Computed values

formula  space group  theory  calculated lowest direct bandgap [eV]
BaFe$_{2}$Si$_{2}$O$_{8}$  #150  r²SCAN+U  3.54
Cs2LiTlF6  Fm-3m  DFT-HSE06  5.45